First-principles data

| formula | system | functional | remark | ground-state QTAIM charge of Hf [e] | net Bader charge of the core-ionized hafnium atom, core-hole charge included [e] |
|---|---|---|---|---|---|
| monoclinic HfO2(-111) hydroxylated to 2.3 bridged and 2.3 terminal OH groups/nm² | surface Hf atom (bonded to 6 O, and to O of the adsorbate; 1.5 Å below the adsorbate-free surface's top heavy atom) beside the adsorbed product of the step O-MoCl4* + H2O → O-MoCl3(OH)* + HCl (earlier: MoCl5 binds at O-H and loses Cl as HCl), 0.76 nm⁻² coverage | r2SCAN on r2SCAN+rVV10 geometries | the product may have lower forms | 2.67 | 2.82 |